According to DFT-r2SCAN, Zr6N (P-31m, no. 162) has a u_rms,∥c(Zr, 298 K) of 0.073 Å, an rms vibrational amplitude of zirconium in a direction perpendicular to c at 298 K of 0.074 Å, a u_rms,∥c(N, 298 K) of 0.074 Å and an rms vibrational amplitude of nitrogen in a direction perpendicular to c at 298 K of 0.074 Å.

At the DFT-r2SCAN level, hcp Hf (P6_3/mmc, no. 194) shows a u_rms,∥c(Hf, 298 K) of 0.071 Å and an rms vibrational amplitude of hafnium in a direction perpendicular to c at 298 K of 0.073 Å.

At the r2SCAN+rVV10 level, SrHfTe3 (C2/m, no. 12) shows an rms vibrational amplitude of Sr in the a direction at 298 K of 0.130 Å, a square root of the b-axis mean-square displacement of Sr at 298 K of 0.120 Å, a u_rms,∥c(Sr, 298 K) of 0.137 Å, an rms vibrational amplitude of Hf in the a direction at 298 K of 0.110 Å, a square root of the b-axis mean-square displacement of Hf at 298 K of 0.102 Å and a u_rms,∥c(Hf, 298 K) of 0.129 Å.

According to r2SCAN+U, MgCoO2 (P2_1/m, no. 11) has an rms vibrational amplitude of Mg in the a direction at 298 K of 0.066 Å, a square root of the b-axis mean-square displacement of Mg at 298 K of 0.065 Å, a u_rms,∥c(Mg, 298 K) of 0.065 Å, an rms vibrational amplitude of Co in the a direction at 298 K of 0.065 Å, a square root of the b-axis mean-square displacement of Co at 298 K of 0.063 Å and a u_rms,∥c(Co, 298 K) of 0.063 Å.

According to r2SCAN+rVV10, RbAuS (Cmcm) has an rms vibrational amplitude of S in the a direction at 298 K of 0.182 Å, a square root of the b-axis mean-square displacement of S at 298 K of 0.147 Å and a u_rms,∥c(S, 298 K) of 0.162 Å.

At the DFT-r2SCAN level, Ca3InN3 (Cmcm, no. 63) shows an rms vibrational amplitude of Ca in the a direction at 298 K of 0.082 Å, a square root of the b-axis mean-square displacement of Ca at 298 K of 0.088 Å, a u_rms,∥c(Ca, 298 K) of 0.080 Å, an rms vibrational amplitude of In in the a direction at 298 K of 0.074 Å, a square root of the b-axis mean-square displacement of In at 298 K of 0.079 Å and a u_rms,∥c(In, 298 K) of 0.085 Å.

At the r2SCAN+rVV10 level, wurtzite InP (P63mc) shows a u_rms,∥c(In, 298 K) of 0.100 Å, an rms vibrational amplitude of indium in a direction perpendicular to c at 298 K of 0.101 Å, a u_rms,∥c(P, 298 K) of 0.092 Å and an rms vibrational amplitude of phosphorus in a direction perpendicular to c at 298 K of 0.096 Å.

According to DFT-r2SCAN, SrTb2O4 (Pnma) has an rms vibrational amplitude of O in the a direction at 298 K of 0.089 Å, a square root of the b-axis mean-square displacement of O at 298 K of 0.075 Å and a u_rms,∥c(O, 298 K) of 0.082 Å.

According to r2SCAN+rVV10, SrYCuTe2Se (Cmcm, no. 63) has an rms vibrational amplitude of Se in the a direction at 298 K of 0.093 Å, a square root of the b-axis mean-square displacement of Se at 298 K of 0.097 Å and a u_rms,∥c(Se, 298 K) of 0.086 Å.

According to DFT-r2SCAN, KLiSe (P4/nmm, no. 129) has a u_rms,∥c(K, 298 K) of 0.144 Å, an rms vibrational amplitude of potassium in a direction perpendicular to c at 298 K of 0.137 Å, a u_rms,∥c(Li, 298 K) of 0.140 Å, an rms vibrational amplitude of lithium in a direction perpendicular to c at 298 K of 0.138 Å, a u_rms,∥c(Se, 298 K) of 0.121 Å and an rms vibrational amplitude of selenium in a direction perpendicular to c at 298 K of 0.108 Å.

According to r2SCAN+rVV10, OsCl4 (Cmmm, no. 65) has an rms vibrational amplitude of Os in the a direction at 298 K of 0.134 Å, a square root of the b-axis mean-square displacement of Os at 298 K of 0.116 Å, a u_rms,∥c(Os, 298 K) of 0.080 Å, an rms vibrational amplitude of Cl in the a direction at 298 K of 0.158 Å, a square root of the b-axis mean-square displacement of Cl at 298 K of 0.149 Å and a u_rms,∥c(Cl, 298 K) of 0.120 Å.

According to DFT-r2SCAN, Mg3Al14O24 (Cm, no. 8) has an rms vibrational amplitude of O in the a direction at 298 K of 0.064 Å, a square root of the b-axis mean-square displacement of O at 298 K of 0.062 Å and a u_rms,∥c(O, 298 K) of 0.064 Å.

According to DFT-r2SCAN, epsilon-Bi2O3 (Pccn, no. 56) has an rms vibrational amplitude of Bi in the a direction at 298 K of 0.115 Å, a square root of the b-axis mean-square displacement of Bi at 298 K of 0.101 Å, a u_rms,∥c(Bi, 298 K) of 0.097 Å, an rms vibrational amplitude of O in the a direction at 298 K of 0.152 Å, a square root of the b-axis mean-square displacement of O at 298 K of 0.102 Å and a u_rms,∥c(O, 298 K) of 0.103 Å.

At the r2SCAN+U level, MgFeCr4O8 (Cm, no. 8) shows an rms vibrational amplitude of Mg in the a direction at 298 K of 0.068 Å, a square root of the b-axis mean-square displacement of Mg at 298 K of 0.070 Å, a u_rms,∥c(Mg, 298 K) of 0.069 Å, an rms vibrational amplitude of Fe in the a direction at 298 K of 0.071 Å, a square root of the b-axis mean-square displacement of Fe at 298 K of 0.087 Å and a u_rms,∥c(Fe, 298 K) of 0.083 Å.

At the DFT-r2SCAN level, La2Be2O5 (C2/c, no. 15) shows an rms vibrational amplitude of La in the a direction at 298 K of 0.080 Å, a square root of the b-axis mean-square displacement of La at 298 K of 0.073 Å, a u_rms,∥c(La, 298 K) of 0.071 Å, an rms vibrational amplitude of Be in the a direction at 298 K of 0.075 Å, a square root of the b-axis mean-square displacement of Be at 298 K of 0.072 Å and a u_rms,∥c(Be, 298 K) of 0.075 Å.

At the DFT-r2SCAN level, Tb2SnS5 (Pbam, no. 55) shows an rms vibrational amplitude of S in the a direction at 298 K of 0.085 Å, a square root of the b-axis mean-square displacement of S at 298 K of 0.081 Å and a u_rms,∥c(S, 298 K) of 0.081 Å.